We ran r2SCAN+D3, for its lowest face on CNCl (cyanogen chloride) (Pmmn) and found that its surface energy γ is 0.08 J/m2 and its E_vac − E_VBM for this surface is 8.00 eV.